Simulation summary

Hf2ZrNbS8 [#164], Sb_S defect (site 1 of 4), site fraction 1/24; r2SCAN+SOC (remark: doubtful: it includes the strain energy of another functional's geometry); substitutional energy 3.45 eV
CuPS3 [#136], Sn_P defect, site fraction 1/8; HSE06; substitutional energy 0.79 eV
1T-HfTe2 [P-3m1], K substituting for Hf, 1 in 9; r²SCAN (remark: doubtful: it includes the strain energy of another functional's geometry); substitutional energy 3.19 eV
MgZn3S4 [#215], Cl_S defect, site fraction 1/16; HSE06 (remark: doubtful: it includes the strain energy of another functional's geometry); substitutional energy 2.06 eV
Sc4BiTe2Se [#10], I_Se defect, site fraction 1/4; r²SCAN; substitutional energy 2.07 eV
YTi2Co2 [#139], Ni_Co defect, site fraction 1/10; HSE06; substitutional energy -0.76 eV
Sn5S6Se4 [#8], Ga_Sn defect (next to 6 S), site fraction 1/10; optB86b-vdW (remark: doubtful: it includes the strain energy of another functional's geometry); substitutional energy 0.71 eV
TiMo5IrAg [Pmm2], Pb substituting for Ag, 1 in 4; r²SCAN; substitutional energy 0.10 eV
Co2HfSi2 [#139], Cu_Si defect, site fraction 1/10; PBEsol; substitutional energy 2.26 eV
Ta3W4Cr [P4/mmm], V substituting for W (14-fold site), 1 in 16; SCAN+rVV10 (remark: doubtful: it includes the strain energy of another functional's geometry); substitutional energy -0.01 eV
D022 VPt3, Hf_V defect, site fraction 1/9; PET-OMat-S (machine-learned potential); substitutional energy -2.00 eV
InGa7P8 [#38], N_P defect (site 3 of 4), site fraction 1/16; LDA (remark: doubtful: it includes the strain energy of another functional's geometry); substitutional energy 0.68 eV